Crystal; Symmetry; Functional; Hill-averaged shear modulus G_H [GPa]; Young's modulus E in the Hill approximation [GPa]; Γ-point frequency of the computational cell's topmost phonon branch [cm-1]; VRH Poisson's ratio; Polycrystalline longitudinal sound velocity [km/s]; v_t (polycrystal) [km/s]
ScGa3N4; Cm; DFT-PBEsol; 74.49; 195.2; 683.5; 0.310; 7.128; 3.738